Ni9In2Sn (P4/mmm, tetragonal), zinc substitutional on nickel (site 1 of 4), 1 out of 36; DFT (r2SCAN); ΔE_sub: -0.04 eV
In3Ga3B2As8 (Pm, monoclinic), zinc substitutional on indium (site 1 of 3), 1 out of 6; PET-OMat-S (machine-learned potential); ΔE_sub: -0.08 eV
NbMo3S4Se4 (Pmm2, orthorhombic), iodine substitutional on sulfur (next to 3 Mo), 1 out of 16; r2SCAN+D3(BJ)-ATM; ΔE_sub: 1.10 eV
V3Te (Pm-3n, cubic), iron substitutional on vanadium, 1 out of 24; r2SCAN+rVV10; ΔE_sub: 1.28 eV
TiNbMoAl (P4mm, tetragonal), silicon substitutional on aluminum, 1 out of 8; r2SCAN+SOC; ΔE_sub: -0.31 eV
VRuPtNi (Pmmm), Ti substituting for V, 1 in 8; r2SCAN+SOC (remark: doubtful: it includes the strain energy of another functional's geometry); ΔE_sub: -1.17 eV
chalcopyrite MgGeAs2, ruthenium substitutional on germanium, 1 out of 8; hybrid DFT (HSE06) (remark: doubtful: it includes the strain energy of another functional's geometry); ΔE_sub: 1.13 eV
Ta2Mo2Se5Te3 (P3m1), P substituting for Te (site 1 of 3), 1 in 9; MACE-MPA-0 (machine-learned potential) (remark: doubtful: it includes the strain energy of another functional's geometry); ΔE_sub: -0.09 eV
hexagonal GeSb4Te7, titanium substitutional on germanium, 1 out of 4; vdW-DF (remark: doubtful: it includes the strain energy of another functional's geometry); ΔE_sub: -0.55 eV
delta-AuSn, chromium substitutional on gold, 1 out of 16; MACE-MPA-0 (machine-learned potential); ΔE_sub: 1.04 eV
L12 Pd3Sn (Pm-3m, cubic), tungsten substitutional on tin, 1 out of 8; PET-OMat-S (machine-learned potential); ΔE_sub: 1.98 eV
Ru5Al6 (C2/m, monoclinic), zinc substitutional on aluminum (13-fold site), 1 out of 18; BEEF-vdW; ΔE_sub: 1.47 eV
AlB2-type ZrB2 (P6/mmm), P substituting for B, 1 in 16; hybrid DFT (HSE06); ΔE_sub: 2.33 eV
Sn5Ge2Si5 (P1, triclinic), thallium substitutional on tin (site 1 of 5), 1 out of 10; TM (remark: doubtful: it includes the strain energy of another functional's geometry); ΔE_sub: 1.02 eV
Cd8S3Se5 (P3m1, trigonal), bromine substitutional on selenium (site 2 of 5), 1 out of 15; DFT (r2SCAN); ΔE_sub: 0.73 eV
Pt3Bi4Te2 (P31m, trigonal), iodine substitutional on tellurium, 1 out of 6; vdW-DF3-opt1 (remark: doubtful: it includes the strain energy of another functional's geometry); ΔE_sub: -0.07 eV